- PbBi4S7 in Cm: r2SCAN shifted to the HSE06 gap with spin–orbit coupling calculated energy difference ΔE (absorption onset minus band gap) 0.21 eV, energy at which direct absorption first reaches 10 per micrometre 1.68 eV, direct absorption coefficient at 589 nm 30 per μm, ideal solar cell efficiency η (thickness L = 0.5 μm, direct absorption) 22.9 %
- ordered Sr0.25Ca0.75Te in Cmmm: r2SCAN+rVV10 shifted to the HSE06 gap calculated energy difference ΔE (absorption onset minus band gap) 1.00 eV, energy at which direct absorption first reaches 10 per micrometre 3.42 eV, direct absorption coefficient at 589 nm 0.00 per μm, ideal solar cell efficiency η (thickness L = 0.5 μm, direct absorption) 1.6 %
- Ba7Ca2Mn3Cr2O20 in C2/m: r2SCAN+U shifted to the HSE06 gap calculated energy difference ΔE (absorption onset minus band gap) 0.07 eV, energy at which direct absorption first reaches 10 per micrometre 4.84 eV, direct absorption coefficient at 589 nm 0.00 per μm, ideal solar cell efficiency η (thickness L = 0.5 μm, direct absorption) 7.1 %
- Ba2YScTe5 in Cmc21: r2SCAN+rVV10 shifted to the HSE06 gap calculated energy difference ΔE (absorption onset minus band gap) 0.58 eV, energy at which direct absorption first reaches 10 per micrometre 2.54 eV, direct absorption coefficient at 589 nm 0.42 per μm, ideal solar cell efficiency η (thickness L = 0.5 μm, direct absorption) 14.3 %
- Sr3Cu2O4Br2 in I4/mmm: r2SCAN+rVV10 shifted to the HSE06 gap calculated energy difference ΔE (absorption onset minus band gap) 0.90 eV, energy at which direct absorption first reaches 10 per micrometre 3.36 eV, direct absorption coefficient at 589 nm 0.00 per μm, ideal solar cell efficiency η (thickness L = 0.5 μm, direct absorption) 1.4 %
- Al2GeSe in I-42d: r2SCAN shifted to the HSE06 gap calculated energy difference ΔE (absorption onset minus band gap) 0.57 eV, energy at which direct absorption first reaches 10 per micrometre 2.69 eV, direct absorption coefficient at 589 nm 0.042 per μm, ideal solar cell efficiency η (thickness L = 0.5 μm, direct absorption) 11.2 %
- ordered Y2Te0.5Se2.5 in C2/m: r2SCAN+rVV10 shifted to the HSE06 gap calculated energy difference ΔE (absorption onset minus band gap) 1.53 eV, energy at which direct absorption first reaches 10 per micrometre 3.20 eV, direct absorption coefficient at 589 nm 0.36 per μm, ideal solar cell efficiency η (thickness L = 0.5 μm, direct absorption) 10.9 %
- Rb2Nb3Cl9 in C2/m: r2SCAN+rVV10 shifted to the HSE06 gap calculated energy difference ΔE (absorption onset minus band gap) 0.05 eV, energy at which direct absorption first reaches 10 per micrometre 1.61 eV, direct absorption coefficient at 589 nm 0.00 per μm, ideal solar cell efficiency η (thickness L = 0.5 μm, direct absorption) 15.7 %
- C4S6 in P21/c: r2SCAN+rVV10 shifted to the HSE06 gap calculated energy difference ΔE (absorption onset minus band gap) 0.13 eV, energy at which direct absorption first reaches 10 per micrometre 2.59 eV, direct absorption coefficient at 589 nm 0.00 per μm, ideal solar cell efficiency η (thickness L = 0.5 μm, direct absorption) 13.0 %
- RbZn4P3 in P4/mmm: r2SCAN shifted to the HSE06 gap calculated energy difference ΔE (absorption onset minus band gap) 1.30 eV, energy at which direct absorption first reaches 10 per micrometre 3.14 eV, direct absorption coefficient at 589 nm 0.55 per μm, ideal solar cell efficiency η (thickness L = 0.5 μm, direct absorption) 12.7 %
- Ba2Ca2Cu3HgO8 in P4/mmm: r2SCAN shifted to the HSE06 gap calculated energy difference ΔE (absorption onset minus band gap) 1.02 eV, energy at which direct absorption first reaches 10 per micrometre 2.43 eV, direct absorption coefficient at 589 nm 0.00 per μm, ideal solar cell efficiency η (thickness L = 0.5 μm, direct absorption) 7.5 %
- LiCd2AlTe4 in I-4: r2SCAN+rVV10 shifted to the HSE06 gap calculated energy difference ΔE (absorption onset minus band gap) 0.05 eV, energy at which direct absorption first reaches 10 per micrometre 3.26 eV, direct absorption coefficient at 589 nm 0.00 per μm, ideal solar cell efficiency η (thickness L = 0.5 μm, direct absorption) 13.6 %
- Ca5CrN5 in C2/m: r2SCAN shifted to the HSE06 gap calculated energy difference ΔE (absorption onset minus band gap) 0.19 eV, energy at which direct absorption first reaches 10 per micrometre 0.83 eV, direct absorption coefficient at 589 nm 16 per μm, ideal solar cell efficiency η (thickness L = 0.5 μm, direct absorption) 16.3 %
- monoclinic GeP: r2SCAN+rVV10 shifted to the HSE06 gap calculated energy difference ΔE (absorption onset minus band gap) 0.52 eV, energy at which direct absorption first reaches 10 per micrometre 2.38 eV, direct absorption coefficient at 589 nm 6.9 per μm, ideal solar cell efficiency η (thickness L = 0.5 μm, direct absorption) 19.9 %
- NiHfSnS3 in Cmcm: r2SCAN+rVV10 shifted to the HSE06 gap calculated energy difference ΔE (absorption onset minus band gap) 0.04 eV, energy at which direct absorption first reaches 10 per micrometre 1.74 eV, direct absorption coefficient at 589 nm 24 per μm, ideal solar cell efficiency η (thickness L = 0.5 μm, direct absorption) 13.6 %
- Pb4GeTe5 in I4: r2SCAN shifted to the HSE06 gap with spin–orbit coupling calculated energy difference ΔE (absorption onset minus band gap) 0.03 eV, energy at which direct absorption first reaches 10 per micrometre 0.95 eV, direct absorption coefficient at 589 nm 110 per μm, ideal solar cell efficiency η (thickness L = 0.5 μm, direct absorption) 10.9 %